With PBEsol, we obtain for the (110) facet of zinc-blende SnGe (H-terminated 4.3 Å slab) a CBM depth below vacuum of 3.4 eV. With HSE06, we obtain for a thin (100)-oriented layer of ScYN2 (≈8-Å-thick layer, film plane {110} in the underlying cubic frame) a CBM depth below vacuum of 2.4 eV. Calculations on a Ce-on-La substitution (Ce_La) in LaB4C2 (Amm2, orthorhombic) (1 of 4 replaced) with MACE-MPA-0 (machine-learned potential) yield an energy of substitution of 0.4 eV. With LDA, we obtain for a Hg-on-In substitution (Hg_In) (site 1 of 3) in AlIn3S6 (R3, rhombohedral) (1 of 9 replaced) (remark: doubtful: the moment doesn't fit the electron count, so bands are partly filled on this k-mesh) a total spin magnetic moment of the cell of 0.672 μB and a maximum spin magnetic moment on a single atom of 0.154 μB. Calculations on the (010) facet of FeTeS (P2_1/c, monoclinic) (slab thickness = 11.8 Å) with BLYP (remark: doubtful) yield a CBM depth below vacuum of 4.4 eV. With rev-vdW-DF2, we obtain for an isolated sheet of GeBiSbTe4 (C2/m, monoclinic) (1-layer slab) (remark: doubtful) a cleavage energy of 0.3 J/m². Calculations on the (001) facet of ZnMg2O3 (Immm, orthorhombic) (slab thickness = 9.1 Å) with PBE yield a mean NN distance of 2.049 Å, an extent of the slab's atomic coordinates along the surface normal of 7.573 Å and a smallest interatomic separation of 2.007 Å. With r2SCAN, we obtain for the (001) facet of rock-salt europium monoxide (slab thickness = 9.9 Å) a maximum spin magnetic moment on a single atom of 6.600 μB. Calculations on the (001) facet of palladium (Pd) (Fm-3m, cubic) (slab thickness = 13.8 Å) with PBE yield an E_surf of 1.6 J/m². In the lab, Pd (fcc, Fm-3m) shows a mean surface energy of 2.1 J/m². Calculations on a neutral native La interstitial (La_i) in A-type lanthanum oxide (biaxially strained by +2% in the (0001) plane, supercell of 30 atoms, oxygen-rich) with SevenNet-0 (machine-learned potential) yield an E_form of 12.3 eV. With B3LYP, we obtain for a N-on-O substitution (N_O) in tetragonal gamma-lithium aluminate (dopant: N, 12.5%) a calculated ε(lowest unoccupied) − ε(highest occupied) of 3.006 eV, a total spin magnetic moment of the cell of 1 μB and a maximum spin magnetic moment on a single atom of 0.556 μB. With PBE, we obtain for Ga5P2As2Sb (R3m, rhombohedral) a lowest optical phonon frequency at Γ (imaginary shown as negative) of 38.02 cm⁻¹. Calculations on an Ag-on-Zn substitution (Ag_Zn) in ZnMgO2 (Pmn2_1, orthorhombic) (1 of 8 replaced) with PBEsol yield a total spin magnetic moment of the cell of 1 μB and a maximum spin magnetic moment on a single atom of 0.278 μB. With PBE, we obtain for the (101) facet of CuAl2-type NiTa2 (I4/mcm, tetragonal) (slab thickness = 9.6 Å) an E_surf of 2.7 J/m². With r2SCAN+rVV10, we obtain for neutral antisite Zr on the Mo sublattice (Zr_Mo) in MoZrS4 (P-6m2, hexagonal) (vs. pure elements, 24 atoms/cell) (remark: doubtful: it includes the strain energy of another functional's geometry) an E_form of -1.6 eV. Calculations on TiZrHf2Mg2O10 (Cm, monoclinic) with PBEsol yield a ρ_calc of 5.754 g/cm3, a mean NN distance of 1.974 Å, a lattice constant a of 10.15 Å, a lattice constant b of 3.906 Å, a unit-cell parameter c of 10.26 Å and a conventional-cell β of 91.08 degrees.